gas-phase reaction MoOCl4 + SiH3OH → MoO(OSiH3)Cl3 + HCl, second reactant: a molecular model of a lone silanol, in its smallest model; surface modeled: silica; ωB97X-D3(BJ); length of the reacting Mo–Cl bond in the first reactant 2.27 Å; Mo–Cl Mayer bond order in the first reactant (reacting bond) 1.09; first reactant's Hirshfeld charge on molybdenum 0.82 e; length of the hydrogen–oxygen bond that reacts in the second reactant 0.96 Å; Mayer bond order of the reacting H-O bond in the second reactant 0.94